First-principles data

When Al3InP4 (No. 156) (+3% equibiaxial strain in (11-20)) is calculated with CHGNet 0.3.0 (machine-learned potential), the energy difference ΔE with respect to the unstrained lattice is 6.268 meV per atom and the mean in-plane normal stress in the tension-positive convention is 1.674 GPa.

When ClCsIK (No. 123) (at 1 GPa) is calculated with PBEsol, the theoretical Eg (direct) is 3.987 eV.

When GaIn3Te4 (No. 156) (-1% equibiaxial strain in (0001)) is calculated with PET-OMAD-S+D3(BJ) (machine-learned potential), the atomic volume is 31.0 Å3/atom.

When high quartz (O2Si) (-1% equibiaxial strain in (0001)) is calculated with HSE06@PBE, the theoretical band gap is 7.45 eV. When unstrained O2Si (phase not stated) is measured, the band gap is 8.8 eV (approximate value).

We ran rev-vdW-DF2 on AlPSb2Te5 (No. 164) (P-3m1 chemical order, 0% hetero-pairs) and found that its formation energy from the elements is -0.04 eV/atom.

We ran EAM (force field) on fluorite-type Al2Cu (No. 225) (-1.5% equibiaxial strain in (001)) and found that its lowest ω_opt(Γ) (< 0 if imaginary) is 321.7 cm⁻¹.

When CoPtW6 (No. 200) is calculated with EAM (force field), the atomic volume is 16.1 Å3/atom.

We ran PBE0@PBE on Sn2GeSiO8 (Cmmm) (-0.5% biaxial strain in the (010) plane) and found that its theoretical Eg (direct) is 4.161 eV.

We ran PET-OMat-S (machine-learned potential) on C2HfNb (No. 123) (+3% equibiaxial strain in (001)) and found that its atomic volume is 12.5 Å3/atom.

When InAlN2 (Cm) is calculated with PBE+D3, the reciprocal of the direction-averaged inverse hole effective mass is 0.476 m_0.

When In2AlNAs2 (Imm2) (+3.6% shear strain between [001] and [010]) is calculated with PET-MAD-S 1.6 (machine-learned potential), the energy difference ΔE with respect to the unstrained lattice is 3.894 meV per atom and the shearing stress is 1.576 GPa.

We ran MEAM (force field) on Ni3Pt5 (No. 35) ((100) biaxial strain, ε∥ = +2%, ε⊥ = 0) and found that its energy difference ΔE with respect to the unstrained lattice is 16.96 meV per atom and its mean in-plane normal stress in the tension-positive convention is 9.411 GPa.

When MoNbSSe3 (No. 156) ((0001) biaxial strain, ε∥ = +3%, ε⊥ = 0) is calculated with PBEsol (remark: doubtful: it includes the strain energy of another functional's geometry), the energy difference ΔE with respect to the unstrained lattice is 25.12 meV per atom.

When O5Pb2Sn2Te (No. 97) (at 2 GPa) is calculated with r²SCAN, the atomic volume is 16.2 Å3/atom.

When GaAl5As6 (Pmm2) is calculated with r2SCAN+rVV10, the theoretical band gap is 1.72 eV.

When La2ScHf (Pmm2) is calculated with LDA, the theoretical band gap is 0.00 eV.

When Ca2O6SnZr (No. 38) is calculated with PBE, the average electron effective mass is 0.49 m_0.

When Ga2InN3 (No. 71) is calculated with PBE, the G_VRH is 109.1 GPa, the VRH-averaged elastic modulus E is 273.5 GPa, the νH is 0.253, the longitudinal sound speed in the polycrystalline material is 6.628 km s⁻¹ and the polycrystalline shear wave velocity is 3.813 km s⁻¹.

When CNNbTi (No. 160) is calculated with PBEsol, the calculated density is 6.775 g cm⁻³, the average nearest-neighbor distance is 2.146 Å, the cell parameter a is 3.060 Å, the lattice parameter c is 15.12 Å and the mean distance between the niobium site and the 6 closest atoms is 2.198 Å.

We ran PBE on F3Li2Na (No. 139) (under uniaxial strain of +2% in the [001] direction) and found that its atomic volume is 10.3 Å3/atom.

We ran r²SCAN on LaNa2O4Y (No. 12) and found that its shortest La nearest-neighbour distance is 2.415 Å and its distance from La to its farthest first-shell neighbor is 2.437 Å.

When CdIMgP (No. 156) (-0.5% equibiaxial strain in (0001)) is calculated with PBE+D3(BJ) (remark: without LO-TO splitting), the highest phonon wavenumber at q = 0 (without LO–TO splitting) is 400 cm⁻¹.

We ran HSE06@PBE on HgMgS2 (No. 160) (under uniaxial strain of -1.6% in the [11-20] direction) and found that its theoretical Eg (direct) is 1.743 eV.

When Ge4Si (I-4m2) is calculated with PBEsol (remark: without LO-TO splitting), the highest phonon wavenumber at q = 0 (without LO–TO splitting) is 394 cm⁻¹.

When Hf2O8TiV (No. 10) (strained +1.5% in shear between [001] and [010]) is calculated with PBE, the magnetic moment is 0.08 μ_B/atom.

When Sc4AlN5 (I4/mmm) (at 5 GPa) is calculated with HSE06, the theoretical Eg (direct) is 1.059 eV.

When NbO5V (No. 8) (-3.6% equibiaxial strain in (001)) is calculated with PBE, the average electron effective mass is 1.85 m_0.

When FeRu (Pm-3m) (+2% biaxial strain in the (001) plane) is calculated with CHGNet 0.3.0 (machine-learned potential), the atomic volume is 12.7 Å3/atom.

When GeSc2SeTe3 (Imm2) (-3.6% biaxial strain in the (001) plane) is calculated with SCAN, the theoretical Eg (direct) is 0.679 eV.

When B4N3P (No. 187) is calculated with SevenNet-l3i5+D3(BJ) (machine-learned potential) (remark: doubtful: it relaxed to a cell whose proportions differ from the given one's by over 8%), the lowest ω_opt(Γ) (< 0 if imaginary) is 38.41 cm⁻¹.

We ran HSE06 on In2Al3N2As3 (R3m) (at 2 GPa) and found that its theoretical band gap is 0.00 eV.

When AsGa2InN2 (No. 119) is calculated with PBE, the atomic volume is 16.8 Å3/atom.